## InAsS3 (Cmc21, No. 36), gap: own, wavelength: 1064, thickness: 500
r2SCAN with independent particles and HSEsol's gap, at 1064 nm results
refractive index at 1064 nm, if that lies below the direct gap: 3.195
birefringence at 1064 nm, if that lies below the direct gap: 0.343